With HSE06 (partly with r2SCAN force constants) + T-matrix and Boltzmann transport, we obtain for a Ca_C center in 3C-SiC (1E20 defects/cm3, defect charge +3 e, 1 unpaired e⁻, Ca relaxed away from the ideal site, free-carrier scattering not included) (remark: the same calculation in r2SCAN missed its lab check on dopants that give free carriers; the defect's scattering is probably a little low; leaves out scattering by the defect's spin or reorientation; from a small supercell, whose images affect the defect strongly) a mean phonon-defect scattering rate from the force-constant change alone (2 THz) of 2.2 ns⁻¹, a mean phonon-defect scattering rate from the force-constant change alone (3 THz) of 330 ns⁻¹, a mean phonon-defect scattering rate from the force-constant change alone (4 THz) of 32 ns⁻¹, a mean phonon-defect scattering rate from the force-constant change alone (6 THz) of 120 ns⁻¹, a mean phonon-defect scattering rate from the force-constant change alone (8 THz) of 210 ns⁻¹ and a mean phonon-defect scattering rate from the force-constant change alone (12 THz) of 190 ns⁻¹.